DFT results

compound; space group; theory; remark; energy of mixing from TaCo2 and TaNi2 in the Fd-3m structure [meV/atom]
Ta2CoNi3; R-3m; SevenNet-l3i5 (machine-learned potential); doubtful: the cell and its end members may not have kept one structure; -6.215